DFT results

Q: What does TASK give for O_i near the a-HfO2/a-In3GaZn2O8 interface (0.5 Å into the amorphous In3GaZn2O8 from interface 2, bonded to 1 Hf + 1 O + 2 Zn at charge 0, bonded to 2 Hf + 1 Zn at charge -2) (remark: one site in one model; shallow levels aren't counted; includes a wider rearrangement of the stack; the defect moves or rebonds away from this site)?
A: The lowest-formation-energy charge state with the Fermi level at the valence band edge of amorphous In3GaZn2O8 is 0.00 e and the stable charge state with the Fermi level at the conduction band minimum of a-In3GaZn2O8 is -2 e.